First-principles data

Task: estimate the HSE06 result for a vacancy of Y in cubic Y2O3 (space group Ia-3) (charge 0, spin 1/2, on the Y site with 6 O at a mean 2.28 Å, about C2 symmetry, nucleus: Y with 6 O at 2.16 to 2.57 Å, 2.57 Å from the atom with the most spin, mean of 2 alike) (remark: the isotropic part lacks core polarization).
Answer: ⁸⁹Y HFC principal value (smallest in magnitude) 0.67 MHz, ⁸⁹Y hyperfine A-tensor eigenvalue of second-largest magnitude 1.33 MHz and yttrium-89 principal hyperfine coupling of greatest magnitude 1.40 MHz

Q: What does HSE06 give for interstitial Y in diamond cubic Si (space group Fd-3m) (charge 0, spin 3/2, about Td symmetry, nucleus: Y with 10 Si at 2.56 to 2.84 Å, part of the defect and with the most spin) (remark: hardly checked against measurements for such a metal; the ground state is unsure; probably depends on the cell's size; the orbital term is left out, and may be large; the isotropic part lacks core polarization)?
A: The ⁸⁹Y HFC principal value (smallest in magnitude) is 0.62 MHz, the ⁸⁹Y hyperfine A-tensor eigenvalue of second-largest magnitude is 0.62 MHz and the yttrium-89 principal hyperfine coupling of greatest magnitude is 0.62 MHz.